amorphous 3:2:1 indium-gallium-zinc oxide, O atom (neighbours Ga at 1.86 Å (which has 4 O), Zn at 1.92 Å (4 O), In at 2.15 Å (5 O); 2.91 Å from the defect) at an O vacancy (charge 0; the missing O was bonded to 3 In; nearest metals In at 1.7 Å, In at 2.0 Å, In at 2.3 Å, Ga at 3.0 Å and Ga at 3.5 Å), 1 eV broadening, energy scale calibrated to ZnO's measured peak
functional: r²SCAN with a full core hole
remark: not checked against measurements; a learned potential made the glass
oxygen K-edge photoabsorption cross section at peak 1 of 2: 1.16 Mb
absolute height of the 2nd of 2 peaks in the oxygen K-edge absorption spectrum: 0.47 Mb

monoclinic ZrO2 in #14, C–Ta defect pair (C_{O}–Ta_{Zr}), charge -1, on the O site with 4 Zr at 2.15 to 2.27 Å
functional: DFT (r2SCAN)
remark: such values missed their lab check
initial-state O 1s core-level binding energy shift relative to pristine bulk for an atom 2.3 Å from the defect center (3rd highest value among 3 inequivalent site types at that distance): -0.19 eV
initial-state O 1s core-level binding energy shift relative to the pristine crystal for an atom 2.3 Å from the defect center (2nd highest value among 3 inequivalent site types at that distance): -0.09 eV
initial-state ΔEB(O 1s), defective minus perfect crystal, for a single atom 2.3 Å from the defect centre (highest signed value of 3 site types there): 0.00 eV
initial-state chemical shift of the oxygen 1s binding energy for one atom 2.6 Å from the centre of the defect, referenced to the perfect lattice: 0.05 eV
initial-state chemical shift of the oxygen 1s binding energy for one atom 2.7 Å from the centre of the defect, referenced to the perfect lattice: -0.05 eV
initial-state EB(defective) − EB(pristine) for O 1s, averaged over 2 atoms 3.2 Å from the defect center: -0.18 eV

A-type La2O3, Si–vacancy defect pair (Si_{La}–V_{O}), charge +2, spin 1/2, on the O site with 6 La at a mean 2.73 Å, about Cs symmetry, nucleus: Si with 4 O at 1.65 to 1.68 Å, part of the defect, 6.0 Å from the atom with the most spin
functional: DD-PBE0 on HSE06 geometries
remark: the isotropic part lacks core polarization
²⁹Si isotropic hf coupling (Axx + Ayy + Azz)/3: 1.08 MHz
²⁹Si anisotropic hyperfine parameter b (with A∥ = a + 2b): -0.21 MHz

the gas-phase protolysis GeCl(OCH3)3 + CH3OH → Ge(OCH3)4 + HCl
functional: r²SCAN-D4//ωB97X-D3(BJ)
ΔHr(T = 298 K): 32.5 kJ mol⁻¹